Calculated properties

non-crystalline lanthanum bismuth hafnium oxide (La₀.₅Bi₀.₃₉Hf₀.₁₁O₁.₅₅₅) by r²SCAN with HSE06's shift (remark: a learned potential made the glass) → calculated Tauc gap 3.58 eV, refractive index at 633 nm 2.191
non-crystalline tantalum aluminum silicon oxide (Ta₀.₅₈Al₀.₃₄Si₀.₀₈O₂.₁₂) by r²SCAN with HSE06's shift (remark: a learned potential made the glass) → calculated Tauc gap 4.85 eV, refractive index at 633 nm 1.890
non-crystalline SiMgON (32.5 at.% Si, 3.6 at.% Mg, 54.3 at.% O and 9.6 at.% N) by r²SCAN+rVV10 (remark: a learned potential made the glass) → density 2.370 g/cm³, Young's modulus 83.7 GPa, mean coordination of the cations 4.01, mean bond length 1.686 Å, formation energy -2.61 eV/atom
amorphous As50Sb20Se30 by r²SCAN+rVV10 (remark: a learned potential made the glass) → density 5.026 g/cm³, Young's modulus 22.6 GPa, mean coordination 2.74, mean bond length 2.559 Å, formation energy 0.0107 eV/atom
amorphous Si71B29 oxynitride with 50% N by DFT (r2SCAN) (remark: a learned potential made the glass) → static dielectric constant 5.80
non-crystalline SiYBON (17.5 at.% Si, 13.6 at.% Y, 7.8 at.% B, 48.8 at.% O and 12.2 at.% N) by r²SCAN+rVV10 (remark: a learned potential made the glass) → density 3.518 g/cm³, Young's modulus 87.0 GPa, mean coordination of the cations 4.67, mean bond length 1.956 Å, formation energy -2.82 eV/atom
amorphous Ge29As21Te42Se8 by DFT (r2SCAN) (remark: a learned potential made the glass) → static dielectric constant 19.8
non-crystalline tantalum lead titanium oxide (Ta₀.₅Pb₀.₃₅Ti₀.₁₅O₁.₉) by DFT (r2SCAN) (remark: a learned potential made the glass) → static dielectric constant 21.8
non-crystalline SiZrON (34 at.% Si, 5.1 at.% Zr, 26.2 at.% O and 34.7 at.% N) by DFT (r2SCAN) (remark: a learned potential made the glass) → static dielectric constant 8.92
non-crystalline hafnium lanthanum barium oxide (Hf₀.₇₇La₀.₁₈Ba₀.₀₅O₁.₈₆) by DFT (r2SCAN) (remark: a learned potential made the glass) → static dielectric constant 19.3
non-crystalline silicon potassium oxide (Si₀.₈K₀.₂O₁.₇) by r²SCAN with HSE06's shift (remark: a learned potential made the glass) → calculated Tauc gap 6.61 eV, refractive index at 633 nm 1.478
non-crystalline zinc gallium hafnium oxide (Zn₀.₅₅Ga₀.₃₄Hf₀.₁₁O₁.₂₈) by DFT (r2SCAN) (remark: a learned potential made the glass) → static dielectric constant 14.1
non-crystalline Si-Ge-Zr-O (cation ratio Si:Ge:Zr = 58:30:12) by DFT (r2SCAN) (remark: a learned potential made the glass) → static dielectric constant 5.24
non-crystalline Te-Se-Si-Ge (35 at.% Se, 15 at.% Si and 10 at.% Ge, balance Te) by DFT (r2SCAN) (remark: a learned potential made the glass) → static dielectric constant 12.1
non-crystalline S-Ag-Ge-Si (20 at.% Ag, 19 at.% Ge and 11 at.% Si, balance S) by r²SCAN with HSE06's shift (remark: a learned potential made the glass) → refractive index at 1550 nm 2.671
non-crystalline AlSiYON (17 at.% Al, 12.8 at.% Si, 12.8 at.% Y, 31.6 at.% O and 25.8 at.% N) by r²SCAN+rVV10 (remark: a learned potential made the glass) → density 3.822 g/cm³, Young's modulus 149 GPa, mean coordination of the cations 4.75, mean bond length 2.011 Å, formation energy -2.46 eV/atom
non-crystalline silicon phosphorus oxide (Si₀.₈₇P₀.₁₃O₂.₀₆₅) by r²SCAN+rVV10 (remark: a learned potential made the glass) → density 2.222 g/cm³, Young's modulus 61.3 GPa, mean coordination of the cations 4.03, mean bond length 1.612 Å, formation energy -2.86 eV/atom
non-crystalline Ge-Se-As-Sn (31 at.% Se, 13 at.% As and 6 at.% Sn, balance Ge) by r²SCAN with HSE06's shift (remark: a learned potential made the glass; this method failed a lab check: Tauc gap, between like materials) → calculated Tauc gap 0.303 eV
non-crystalline SiBaON (27.1 at.% Si, 12.2 at.% Ba, 49.2 at.% O and 11.5 at.% N) by r²SCAN with HSE06's shift (remark: a learned potential made the glass) → calculated Tauc gap 5.19 eV, refractive index at 633 nm 1.687
amorphous Bi63Pb17Te20 oxide by r²SCAN with HSE06's shift (remark: a learned potential made the glass) → calculated Tauc gap 3.14 eV, refractive index at 633 nm 2.316
non-crystalline silicon barium zirconium oxide (Si₀.₇₄Ba₀.₂Zr₀.₀₆O₁.₈) by DFT (r2SCAN) (remark: a learned potential made the glass) → static dielectric constant 7.00
non-crystalline hafnium tantalum aluminum oxide (Hf₀.₆Ta₀.₃₁Al₀.₀₉O₂.₁₁) by DFT (r2SCAN) (remark: a learned potential made the glass) → static dielectric constant 17.2
non-crystalline SiAlCaON (28.2 at.% Si, 9.8 at.% Al, 2.9 at.% Ca, 29.6 at.% O and 29.6 at.% N) by r²SCAN with HSE06's shift (remark: a learned potential made the glass) → calculated Tauc gap 5.23 eV, refractive index at 633 nm 1.816
non-crystalline Zr-doped SiO₂ (21 cation % Zr) by DFT (r2SCAN) (remark: a learned potential made the glass) → static dielectric constant 5.46